Simulation summary

LaAuSb (space group P6<sub>3</sub>/mmc), crystal structure from r2SCAN
functional: PBEsol + Boltzmann transport with a constant mean free path
remark: the same calculation in r2SCAN missed its lab check; without dispersion, so weakly bound layers or chains may lie too far apart; its Fermi surface is small, so slight doping could change this greatly
Hall carrier concentration n<sub>H</sub> at 295 K (from the magnitude of the mean R<sub>H</sub>): 0.0301 ×10²² cm⁻³
carrier Hall mobility normalised to a mean free path of 1 nm at 295 K: 7.40 cm²/(V s)

gas-phase reaction AlH2(OiPr) → AlH2 + OiPr
functional: a collision-limit estimate on CCSD(T)//PBE0-D3(BJ)
remark: not checked against measurements
log10 of an upper bound on the high-pressure rate constant in s⁻¹ at 200 °C: -36.1
log10 of an upper bound on the high-pressure rate constant in s⁻¹ at 300 °C: -26.6
log10 of an upper bound on the high-pressure rate constant in s⁻¹ at 400 °C: -19.9

gaseous Mn(OH)(CO)3, name: tricarbonyl(hydroxo)manganese
functional: ωB97M-V//ωB97X-D3(BJ)
E(cation, optimized) − E(cation, neutral geometry): -1.77 eV
energy of the relaxed anion relative to the anion at the neutral geometry: -0.49 eV

gas-phase reaction GaMe3 → GaMe2 + Me
functional: a collision-limit estimate on CCSD(T)//PBE0-D3(BJ)
remark: not checked against measurements
log10 of an upper bound on the high-pressure rate constant in s⁻¹ at 200 °C: -17.0
log10 of an upper bound on the high-pressure rate constant in s⁻¹ at 300 °C: -10.8
log10 of an upper bound on the high-pressure rate constant in s⁻¹ at 400 °C: -6.5

free pair of neutral sodium and phosphorus atoms, in the lowest electronic state located
functional: scalar-relativistic r²SCAN
HOMO energy at 1.4 Å: -4.51 eV
HOMO energy at 1.5 Å: -4.44 eV
HOMO energy at 1.6 Å: -4.21 eV
HOMO energy at 1.8 Å: -3.83 eV
HOMO energy at 2 Å: -3.58 eV
HOMO energy at 2.2 Å: -3.83 eV

freestanding Hf<sub>0.5</sub>Zr<sub>0.5</sub>O<sub>2</sub> membrane with (010) faces and 2 cation layers, derived from the polar oIII polymorph (Pca2_1), polarized along c, alternating planes of hafnium and zirconium, 2 oxygen per 27 Å² of each face exchanged for 2 fluorine apiece
functional: HSE06 on r²SCAN+rVV10 geometries
remark: not checked against measurements; it may have no barrier to the lower form; only metastable; the k-mesh can miss a band edge
average ionization potential of the two surfaces: 11.36 eV
electron affinity averaged over both surfaces: 4.42 eV
calculated electronic band gap (counting any surface states): 6.9 eV

amorphous In-Ga-Zn oxide (In:Ga:Zn = 2:3:1), Ga atom (bonded to 5 O; 2.93 Å from the defect) at an O vacancy holding two H (charge 0; as two H on metals; the missing O was bonded to 2 In, 1 Ga and 1 Zn; nearest metals In at 1.8 Å, Ga at 2.1 Å, Zn at 2.4 Å, In at 2.4 Å and In at 3.4 Å)
functional: HSE06 on r²SCAN geometries
remark: such values missed their lab check; a learned potential made the glass
⁷¹Ga NMR quadrupolar coupling parameter C_Q: 12.9 MHz

amorphous SiO<sub>2</sub> surface bearing 4.1 OH per square nanometre, etch step (*O)3Si(OH) + HI(g) → (*O)3SiI + H2O(g) (HI replacing OH), one Si at the site coordinated before the step to O at 1.59, 1.61, 1.64 and 1.65 Å, 1.45 nm² simulation cell
functional: ωB97M-V//r²SCAN+rVV10
remark: r2SCAN+rVV10 missed its lab check on barriers; a lower path may exist; one patch of a glass that a learned potential made; one site of one small amorphous model; the surface is metastable, as it has a lower form
reaction barrier with respect to the adsorbed reactant: 1.50 eV
transition-state energy relative to the separated reactants: 1.22 eV
energy barrier of the back reaction from the adsorbed products: 1.11 eV

surface reaction Al(N(CH<sub>3</sub>)<sub>2</sub>)2F(ads) → Al(N(CH<sub>3</sub>)<sub>2</sub>)F(ads) + N(CH<sub>3</sub>)<sub>2</sub>(ads) on IrAl(110) with mixed Al/Ir termination
functional: optB88-vdW//rev-vdW-DF2
remark: the same calculation in rev-vdW-DF2 missed its lab check
E<sub>a</sub> from the adsorbed reactant: 0.90 eV
saddle-point energy with respect to the gaseous reactant: -2.24 eV

C-type Dy<sub>2</sub>O<sub>3</sub>, substitutional Ta on the Dy site, substitutional on Wyckoff site 24d with 6 oxygen atoms around it at a mean 2.28 Å, each species in equilibrium with its pure element
functional: DFT-HSE06
remark: a hybrid suits this metal reservoir poorly; the guest's 4f shell is frozen; not checked against measurements
defect formation enthalpy with the Fermi energy at midgap: 0.43 eV
lowest-formation-energy charge state at midgap: 2 e
defect formation energy at the valence band maximum (q = +2): -5.04 eV
defect formation energy at the valence band maximum (q = +1): -0.41 eV
defect formation energy at the valence band maximum (q = 0): 4.33 eV
defect formation energy at the valence band maximum (q = -1): 9.51 eV

β-Ga<sub>2</sub>O<sub>3</sub>, C interstitial defect, μ<sub>tot</sub>(q = +3) = 1 μB, μ<sub>tot</sub>(q = +2) = 0 μB, q = +2 in a metastable atomic configuration
functional: DD-r²SCAN
remark: one charge is never the lowest (negative U); a lower electronic state was found; one vibration describes it poorly; such barriers missed their lab check, and real ones can be far lower
classical barrier to electron trapping by the defect in charge state +3, from configuration-coordinate curves: 0.03 eV
Marcus-theory energy barrier to electron capture, initial charge +3: 0.01 eV

sapphire (Al<sub>2</sub>O<sub>3</sub>), substitutional P on the Al site, charge +1, spin 1/2, about C3 symmetry, nucleus: O with 3 Al at 1.81 to 1.94 Å, 2.23 Å from the atom with the most spin, mean of 3 alike
functional: DFT-HSE06
remark: this charge is never the stable one
N<sub>p</sub>↑ − N<sub>p</sub>↓ in the atom's PAW sphere: 0.081 electrons

TiN(100) (clean surface), reaction BuNH2 → C4H10N* + H* (by C-H scission, on the surface's metal atoms; BuNH2 = butylamine), A = 1.16 nm² per cell
functional: r²SCAN+rVV10
remark: not checked against measurements
ΔE, separated reactants → adsorbed products: -0.72 eV

Pt (space group Fm-3m), B step edge (close-packed, triangular microfacet) on the (111) face, no reconstruction, monolayer-high, from the (775) vicinal surface with 15.2 Å wide terraces
functional: LDA on rescaled PBEsol geometries
remark: the same calculation in r2SCAN+rVV10 missed its lab check
formation energy per step-edge period: 303 meV
step energy per unit length: 110.0 meV/Å

the reaction Ir(EtCp)(cod)* → Ir(cyclo[CCH2CH2CHCHCH2CH2CH])(EtCp)* + H* on Ir(111), cod: 1,5-cyclooctadiene
functional: r²SCAN+rVV10//rev-vdW-DF2
remark: the same calculation in rev-vdW-DF2 missed its lab check
E<sub>a</sub> from the adsorbed reactant: 0.40 eV
saddle-point energy with respect to the gaseous reactant: -1.25 eV

gas-phase ion-pair formation e⁻ + GeMe2(vinyl) → GeMe2⁺ + C2H3⁻ + e⁻
functional: r²SCAN-D4//ωB97X-D3(BJ)
remark: not checked against measurements
0 K thermochemical threshold energy: 9.74 eV

gas-phase dissociation i-C4H10 → tBu + H, parent molecule: isobutane
functional: B2GP-PLYP-D3(BJ)//ωB97X-D3(BJ)
remark: not checked against measurements
bond dissociation energy D_0: 3.97 eV

beta-Si3N4 (space group P63/m), interstitial O, in the lowest form on its migration path
functional: DFT-PBEsol
remark: a rival form or path lies close; not checked against measurements
relaxation volume in charge state -2 with the Fermi level at the valence band maximum: 3.2 Å3
relaxation volume in charge state -2 with the Fermi level at the conduction band minimum: -1.0 Å3

HfRh3 (space group Pm-3m), r2SCAN structure
functional: HSE06 + Boltzmann transport with a constant mean free path
remark: the same calculation in r2SCAN missed its lab check
ordinary Hall effect (OHE) coefficient at 295 K (weak field, negative for electrons): 1.62 ×10⁻¹⁰ m³/C

gas-phase reaction TiCp2Cl2 + HF → TiCp2FCl + HCl
functional: r²SCAN-D4//PBE0-D3(BJ)
remark: not checked against measurements; the barrier from the reactants' complex may be much higher
H<sub>TS</sub> − ΣH(separated reactants) at 298 K, one step: 39.2 kJ mol⁻¹

H-covered Si(001)-2×1, with one P atom just under the site, reaction PH3(g) + H* → PH2* + H2(g) (exchange with a surface group; the two bonds swap partners) at a surface Si atom, 2.36 nm² cell
functional: transition-state theory on HSE06-D3(BJ)//r²SCAN+rVV10
remark: not checked against measurements; its electronic state is in doubt
log10 of the reaction rate per free site in s⁻¹ from the gas at 1 Torr and 400 °C: -9.6
log10 of the reaction rate per free site in s⁻¹ from the gas at 1 Torr and 600 °C: -6.5
log10 of the reaction rate per free site in s⁻¹ from the gas at 1 Torr and 800 °C: -4.5
log10 of the reaction rate per free site in s⁻¹ from the gas at 1 Torr and 1000 °C: -3.1
log10 k (s⁻¹) for barrier crossing from the adsorbed state, 400 °C: -2.2
log10 k (s⁻¹) for barrier crossing from the adsorbed state, 600 °C: 1.2

amorphous InGaZnO<sub>4</sub>, O atom (bonded to 2 In, 1 Ga and 1 Zn; 3.46 Å from the defect) at an O vacancy (charge 0; the missing O was bonded to 1 Ga and 3 Zn; nearest metals Zn at 1.7 Å, Zn at 1.8 Å, Ga at 1.8 Å, Zn at 2.6 Å and In at 3.4 Å)
functional: DFT-r2SCAN
remark: not checked against measurements; a learned potential made the glass; with the core hole its sign may differ
O 1s BE shift (initial state only) vs. mean O BE of the defect-free film: 0.04 eV
O 1s binding energy shift without final-state effects, relative to the same atom in the absence of the defect: -0.07 eV

charge-compensated wurtzite GaN with 2.08% of the cation sites and 2.08% of the N sites vacant, monodomain state, Ga<sub>47</sub>N<sub>47</sub> cell at its equilibrium lattice parameters
functional: DFT-HSE06
elastic constant C<sub>11</sub>: 335 GPa
elastic constant C<sub>12</sub>: 124 GPa
elastic constant C<sub>13</sub>: 91 GPa
elastic constant C<sub>33</sub>: 362 GPa
elastic constant C<sub>44</sub>: 90 GPa

monoclinic HfO2 (space group P21/c), Ir on Hf's site, net spin 0 μB at charge -1 and 1 μB at charge -2
functional: HISS
remark: a lower electronic state was found; one charge is never the lowest (negative U); such values missed their lab check
vertical electron photoionization energy of the defect in charge state -2: 4.45 eV

an O vacancy near the interface of Si4O5N2 on Si(001), 2.7 Å into the amorphous Si4O5N2 from interface 2, at a site bonded to 2 Si
functional: DFT-HSE06
remark: one site in one model; one charge is only metastable; a lower state of another sort isn't counted; this method missed its lab check
trap energy E<sub>T</sub> − E<sub>V</sub> for the +2/+1 transition, referenced to the Si valence band: -0.36 eV
thermodynamic transition level (+2/+1), energy below the conduction band minimum of Si: 1.49 eV
defect level (+2/+1) above E<sub>V</sub> of a-Si<sub>4</sub>O<sub>5</sub>N<sub>2</sub>: 1.93 eV
E<sub>c</sub> − E(+2/+1), amorphous Si<sub>4</sub>O<sub>5</sub>N<sub>2</sub>: 4.07 eV
trap energy E<sub>T</sub> − E<sub>V</sub> for the +2/0 transition, referenced to the Si valence band: -0.48 eV
thermodynamic transition level (+2/0), energy below the conduction band minimum of Si: 1.61 eV

additional Sb atom in F-doped silica glass (SiOF) with 7% F, for q = 0, averaged over cells with only the lowest-energy site of each counted
functional: PBEsol on r²SCAN geometries
remark: not checked against measurements; the glass is a bond-switching model
E<sub>sol</sub> (ref. bulk Sb): 3.25 eV
solution energy relative to a free Sb atom: 0.15 eV

gaseous BeBr2, name: beryllium dibromide
functional: ωB97X-D3(BJ)
ω<sub>harm</sub> (mode 1 of 4, numbered by increasing wavenumber): 208 cm⁻¹
ω<sub>harm</sub> (mode 2 of 4, numbered by increasing wavenumber): 210 cm⁻¹
ω<sub>harm</sub> (mode 3 of 4, numbered by increasing wavenumber): 241 cm⁻¹
ω<sub>harm</sub> (mode 4 of 4, numbered by increasing wavenumber): 1013 cm⁻¹

gaseous HfF(NH2), name: amidofluorohafnium
functional: CCSD(T)//ωB97X-D3(BJ)
remark: not checked against measurements
anion vertical electron detachment energy (VEDE): 0.50 eV

gaseous Mn(OAc)⁺, cation of: (acetato)manganese
functional: ωB97M-V//ωB97X-D3(BJ)
ground-state multiplicity: 6

Ru(0001), with a quarter layer of O in hcp hollows (2×2), surface Ru atom (bonded to 9 Ru, and to Si of the adsorbate; 1.2 Å below the adsorbate-free surface's top heavy atom) beside reacted SiBr4 (split into Br2Si (on O and Ru) and 2 × Br (on Ru)), coverage 0.99 per nm²
functional: r²SCAN ΔSCF on r²SCAN+rVV10 geometries
remark: its lab check passed, but had no case like this; other products may be lower
E<sub>B</sub>(Ru 3d5/2) (E<sub>F</sub> = 0, calibrated to one experimental line): 279.70 eV
Ru 3d5/2 core-level shift with respect to the substrate line: -0.29 eV
initial-state component of the Ru 3d5/2 binding energy shift with respect to the substrate line: -0.34 eV
relaxation contribution to the Ru 3d5/2 chemical shift with respect to the substrate peak: 0.05 eV

Ag_Ni substitutional defect 0.7 Å beneath the Ni-terminated (100) surface of δ-Ni<sub>2</sub>Si, lattice parameters b < a < c, Ag moves off the lattice site on relaxation
functional: BEEF-vdW on rescaled rev-vdW-DF2 geometries
remark: the same calculation in rev-vdW-DF2 missed its lab check on pure metals
segregation energy E<sub>seg</sub> with respect to the same type of site at a depth of 3.8 Å (negative if this site is favoured): -1.37 eV

superlattice of alternating rutile TiO<sub>2</sub> and SiO<sub>2</sub> layers in the (001) orientation, 1 and 1 cation planes in turn, stress-free, space group Cmmm, the ideal rutile cell's axes a ≤ b, single domain at 0 K and fixed strain
functional: r²SCAN+rVV10 with PBEsol's Born charges and ε∞
remark: this method missed its lab check; functionals disagree over twofold along one direction; undoped rutile TiO2 comes out much too soft
average static permittivity ⟨ε<sub>s</sub>⟩: 59.3
static ε<sub>r</sub> normal to the layers: 125
static dielectric constant ε<sub>0</sub> in the a direction: 26.3
total (electronic + ionic) dielectric constant along b: 26.3
static dielectric tensor component ε<sub>cc</sub>: 125